Within rev-vdW-DF2, substitutional S on the N site (S_N) (site 1 of 2) in boron nitride (BN) in P-6m2 (site fraction 1/18) (remark: doubtful: the cell's symmetry or starting geometry may have kept it from a lower structure) is found to have a net spin magnetization integrated over the cell of 0.369 μB and a highest spin magnetic moment among all atomic sites of 0.035 μB. Substitutional Hg on the Na site (Hg_Na) in K2NaCl3 in P-3m1 (site fraction 1/4) was studied in revPBE (remark: doubtful: a missing or small moment may come from starting with too little spin, or none), where its net spin magnetization integrated over the cell equals 0.000 μB and its highest spin magnetic moment among all atomic sites equals 0.000 μB. Substitutional N on the O site (N_O) (next to 3 In and 1 Zn) in ordered Cd0.5Zn0.5In2O4 in F-43m (x_N = 12.5%) was studied in TASK, where its net spin magnetization integrated over the cell equals 1 μB and its highest spin magnetic moment among all atomic sites equals 0.304 μB. Substitutional N on the C site (N_C) in wurtzite carborundum (site fraction 1/24) was studied in BLYP (remark: doubtful), where its net spin magnetization integrated over the cell equals 0.007 μB and its highest spin magnetic moment among all atomic sites equals 0.000 μB. Within HSE06, substitutional Sb on the Se site (Sb_Se) in manganese monoselenide (MnSe) in C2/m (+2% biaxial strain in the (11-20) plane, 1/18 doping) (remark: doubtful) is found to have a net spin magnetization integrated over the cell of 0.000 μB and a highest spin magnetic moment among all atomic sites of 4.422 μB. A neutral H interstitial in Cs3SbAsI9 in P3m1 (28-atom cell) was studied in PBE (remark: doubtful), where its net spin magnetization integrated over the cell equals 0.333 μB and its highest spin magnetic moment among all atomic sites equals 0.057 μB. Substitutional Te on the Cl site (Te_Cl) (12-fold site) in orthorhombic barium dichloride in Pnma (x_Te = 12.5%) was studied in MS2, where its net spin magnetization integrated over the cell equals 1 μB and its highest spin magnetic moment among all atomic sites equals 0.450 μB. Substitutional Sb on the S site (Sb_S) (next to 3 Hg and 1 Zn) in ordered Mg0.25Hg0.25Zn0.5S in P3m1 (site fraction 1/16) was studied in mBJ (remark: doubtful: the moment doesn't fit the electron count, so bands are partly filled on this k-mesh), where its net spin magnetization integrated over the cell equals 0.778 μB and its highest spin magnetic moment among all atomic sites equals 0.187 μB. Within PBEsol, a neutral W vacancy (V_W) in monoclinic zinc tungsten oxide (24-atom supercell) is found to have a net spin magnetization integrated over the cell of 6 μB. Within rev-vdW-DF2, substitutional Se on the Cl site (Se_Cl) (next to 2 Zn) in ordered Mg0.5Zn0.5Cl2 in P-4m2 (x_Se = 3.12%) is found to have a net spin magnetization integrated over the cell of 1.002 μB and a highest spin magnetic moment among all atomic sites of 0.510 μB. Within LDA, a neutral Al vacancy (V_Al) (site 2 of 2) in ordered In0.4Ga0.2Al0.4P in Cm (30-atom supercell) (remark: doubtful: the moment doesn't fit the electron count, so bands are partly filled on this k-mesh) is found to have a net spin magnetization integrated over the cell of 1.327 μB and a highest spin magnetic moment among all atomic sites of 0.390 μB. Within HSE06, substitutional Sb on the W site (Sb_W) in ordered W0.5Mo0.5SSe in P-6m2 (x_Sb = 25%) (remark: doubtful) is found to have a net spin magnetization integrated over the cell of 0.500 μB and a highest spin magnetic moment among all atomic sites of 0.091 μB. Within rSCAN, substitutional N on the O site (N_O) (site 1 of 3) in ordered PbZr0.5Ti0.5O3 in I4mm (x_N = 16.7%) is found to have a net spin magnetization integrated over the cell of 0.999 μB and a highest spin magnetic moment among all atomic sites of 0.557 μB. Within rev-vdW-DF2, a neutral C interstitial (C_i) in hexagonal graphite (carbon) (48-atom supercell) (remark: doubtful) is found to have a net spin magnetization integrated over the cell of 0.244 μB and a highest spin magnetic moment among all atomic sites of 0.019 μB. A neutral Zn vacancy (V_Zn) (site 1 of 3) in Zn3SeTe2 in Cmc21 (24-atom supercell) was studied in PBE+D3(BJ) (remark: doubtful), where its net spin magnetization integrated over the cell equals 0.366 μB and its highest spin magnetic moment among all atomic sites equals 0.146 μB. Neutral antisite Al on the P sublattice (Al_P) (site 1 of 8) in ordered Ga0.875Al0.125P in P3m1 (48-atom supercell) was studied in PBEsol (remark: doubtful), where its net spin magnetization integrated over the cell equals 0.117 μB and its highest spin magnetic moment among all atomic sites equals 0.013 μB. Within PBEsol, substitutional Co on the Cu site (Co_Cu) (site 1 of 2) in CaCu2SnSe4 in I-4 (site fraction 1/8) is found to have a net spin magnetization integrated over the cell of 2.076 μB and a highest spin magnetic moment among all atomic sites of 1.729 μB. Within PBE+D3(BJ), substitutional I on the S site (I_S) (site 1 of 3) in hafnium trisulphide (HfS3) in P21/m (+1.5% equibiaxial strain parallel to (001), I doping level 4.17%) (remark: doubtful) is found to have a net spin magnetization integrated over the cell of 0.308 μB and a highest spin magnetic moment among all atomic sites of 0.072 μB. A neutral Ti vacancy (V_Ti) in a sheet of titanium disulphide (TiS2) (48-atom supercell) was studied in HSE06 (remark: doubtful: a hybrid seldom loses a moment, so this one has probably kept a false state from its start), where its net spin magnetization integrated over the cell equals 0.000 μB and its highest spin magnetic moment among all atomic sites equals 0.000 μB. Within LDA, substitutional S on the Cl site (S_Cl) in calcium hydride chloride (CaHCl) in P63/mmc (site fraction 1/8) (remark: doubtful: the moment doesn't fit the electron count, so bands are partly filled on this k-mesh) is found to have a net spin magnetization integrated over the cell of 0.611 μB and a highest spin magnetic moment among all atomic sites of 0.090 μB. Within PBE+D3(BJ), C substituting for N (site 2 of 8) in Sn3GeSi2N8 in Pm (6.25% C) is found to have a net spin magnetization integrated over the cell of 1 μB and a highest spin magnetic moment among all atomic sites of 0.368 μB. Neutral antisite Cd on the Te sublattice (Cd_Te) in ordered Cd0.5Zn0.5Se0.5Te0.5 in P3m1 (36-atom supercell) was studied in PBE+D3(BJ) (remark: doubtful), where its net spin magnetization integrated over the cell equals 0.000 μB. A neutral Mg vacancy in rutile MgF2 in P42/mnm (24-atom cell) was studied in PBEsol (remark: doubtful), where its net spin magnetization integrated over the cell equals 2 μB and its highest spin magnetic moment among all atomic sites equals 0.390 μB. Within LAK, substitutional Sb on the Mg site (Sb_Mg) (next to 3 S and 1 Se) in ordered MgS0.5Se0.5 in R3m (site fraction 1/14) is found to have a net spin magnetization integrated over the cell of 1 μB and a highest spin magnetic moment among all atomic sites of 0.289 μB. Substitutional N on the O site (N_O) (2-fold site) in CrZrO3 in Pnma (x_N = 8.33%) was studied in PBEsol (remark: not the ground state), where its net spin magnetization integrated over the cell equals 13 μB and its highest spin magnetic moment among all atomic sites equals 2.745 μB. P substituting for O (site 1 of 8) in SiO2 in P1 (1 in 16) was studied in revPBE, where its net spin magnetization integrated over the cell equals 1 μB and its highest spin magnetic moment among all atomic sites equals 0.314 μB. Substitutional Ge on the N site (Ge_N) (next to 3 Ga and 3 Sc) in YScGaN3 in P3m1 (site fraction 1/12) was studied in HSE06 (remark: doubtful), where its net spin magnetization integrated over the cell equals 0.001 μB and its highest spin magnetic moment among all atomic sites equals 0.000 μB. Substitutional vanadium on the W site in ordered W0.5Mo0.5Te2 in P-6m2 (site fraction 1/4) was studied in PBEsol (remark: doubtful: the moment doesn't fit the electron count, so bands are partly filled on this k-mesh), where its net spin magnetization integrated over the cell equals 0.590 μB and its highest spin magnetic moment among all atomic sites equals 0.485 μB. A neutral P vacancy (V_P) (site 2 of 8) in ordered In0.25Ga0.5Al0.25P in R3m (48-atom supercell) was studied in vdW-DF-C09 (remark: doubtful), where its net spin magnetization integrated over the cell equals 0.493 μB and its highest spin magnetic moment among all atomic sites equals 0.093 μB. Substitutional C on the N site (C_N) (site 2 of 6) in Sc2YInAl2N6 in P1 (x_C = 8.33%) was studied in PBE, where its net spin magnetization integrated over the cell equals 1 μB and its highest spin magnetic moment among all atomic sites equals 0.348 μB. In substituting for Sn in rutile SnO2 in P42/mnm (1 in 8) was studied in PBE (remark: doubtful), where its net spin magnetization integrated over the cell equals 0.157 μB and its highest spin magnetic moment among all atomic sites equals 0.015 μB. Within revPBE+D3(BJ), a neutral N vacancy (V_N) (4-fold site) in GaB2N2As in Cm (36-atom supercell) (remark: doubtful) is found to have a net spin magnetization integrated over the cell of 0.986 μB.